Computed values

Formula, Space group, Case, Method, Remark, Electron effective mass [mₑ]
InGaScAlO6, Cm, -, mBJ, -, 0.45
SnSi3C4, Amm2, -, revPBE, -, 0.30
CdSiO3, C2/m, -, vdW-DF, -, 0.35
Sc2YLaO6, P3m1, -, PBE, -, 1.08
TiZrHf2O8, P2, -, LDA, -, 0.89
nickel(II) bromide, R-3m, -, vdW-DF-C09, doubtful, 1.13
LaLuAl2O6, Pmma, -3.6% biaxial strain in the (010) plane, PBE, -, 0.72
cubic HfO2, Fm-3m, -, PBEsol, -, 0.80
trilithium arsenate, Pnma, at the lattice parameters of Li3PO4, mBJ, -, 0.83
B3NP2, P3m1, -, PBE, doubtful, 0.42
NbTaLi2O6, R3, "+4.5% strain along [1-100], no Poisson relaxation", PBEsol, -, 0.87
Pb2ScSbO6, P4/mmm, +3.6% equibiaxial strain in (100), r²SCAN+rVV10, -, 0.31